DFT results

monoclinic Zn4Se2STe [Pm, monoclinic], -0.75% biaxial strain in the (010) plane | PET-MAD-S 1.6 (machine-learned potential) | cell volume per atom: 23 Å³ per atom
D03 Fe3Ga [Fm-3m] | DFT (PBE) | formation enthalpy: -0.1 eV/atom
trigonal Ti2Si3C5 [P3m1, trigonal] | SevenNet-0 (machine-learned potential) | arithmetic mean of the Voigt and Reuss shear moduli: 59.86 GPa | Young's modulus E in the Hill approximation: 164.1 GPa | single-crystal elastic constant C11: 322.6 GPa | single-crystal elastic constant C12: 148.4 GPa | single-crystal elastic constant C13: 144.5 GPa | single-crystal elastic constant C33: 383.4 GPa
orthorhombic SrSn6N8 [Imm2, orthorhombic] | WC | computed Eg^dir: 1.605 eV
Cu5NiSn2 [Pmm2], -1.2% uniaxial strain along [001] | PET-OMat-S (machine-learned potential) | cell volume per atom: 14 Å³ per atom
high quartz (silica), -1% biaxial strain in the (10-10) plane | PBE+D3(BJ) | computed electronic band gap: 5.7 eV; vs observed: unstrained SiO2 (α-quartz, P3121): band gap = 8.9 eV
trigonal SbGaN2 [P3m1, trigonal] | SevenNet-l3i5 (machine-learned potential) (remark: doubtful: it relaxed to a cell whose proportions differ from the given one's by over 8%) | cell volume per atom: 15 Å³ per atom
W2MoO9 [P-3m1] | PET-MAD-S 1.6 (machine-learned potential) | arithmetic mean of the Voigt and Reuss shear moduli: 115.9 GPa | Young's modulus E in the Hill approximation: 294.2 GPa | single-crystal elastic constant C11: 361.8 GPa | single-crystal elastic constant C12: 105.9 GPa | single-crystal elastic constant C13: 169.9 GPa | single-crystal elastic constant C33: 297.5 GPa